SnS2 in #164 / r²SCAN+rVV10 / calculated layer band gap: 1.95 eV / calculated layer least direct gap: 2.21 eV / calculated layer band gap with spin-orbit coupling: 1.95 eV
Mg2Ga2Se5 in #164 / HSE06 hybrid DFT / calculated layer band gap: 1.59 eV
C8H8CuN6O4 in #14 / r²SCAN+rVV10 / calculated layer band gap: 1.03 eV / calculated layer least direct gap within one spin: 1.09 eV
Na2(NH3)2B12H12 in #164 / HSE06 hybrid DFT / calculated layer band gap: 5.57 eV
BiInS in C2/m / HSE06 hybrid DFT / calculated layer band gap: 1.77 eV
In2TeSe2 in C2/m / HSE06 hybrid DFT / calculated layer band gap: 1.10 eV
Pb2CdO2F2 in #12 / HSE06 hybrid DFT / calculated layer band gap: 4.56 eV
Cd2Br3Cl in #6 / HSE06 hybrid DFT / calculated layer band gap: 4.62 eV